Cs(100) on cubic TaN(100) by r²SCAN+rVV10 => work of separation (WoS) 0.59 J/m^2, closest atomic contact across the interface 3.03 angstrom, Φ(Cs) − Φ(TaN) -1.00 eV
CaCd2As2(0001) on Rb2CaH4(001) by r²SCAN+rVV10 => work of separation (WoS) 0.49 J/m^2, closest atomic contact across the interface 2.03 angstrom, interface dipole 2.78 eV